A Ga atom (bonded to 4 O; 3.52 Å from the defect) at an O vacancy holding two H (charge 0; as two H on metals; the missing O was bonded to 3 Ga; nearest metals Ga at 1.8 Å, Ga at 2.1 Å, Ga at 2.2 Å, Zn at 3.4 Å and Ga at 3.5 Å) in amorphous oxide of Ga and Zn in the atomic ratio 2:1 was studied in DFT-r2SCAN (remark: such values missed their lab check; a learned potential made the glass), where its quadrupole coupling C_Q of ⁷¹Ga equals 29.5 MHz and its field-gradient asymmetry η equals 0.38.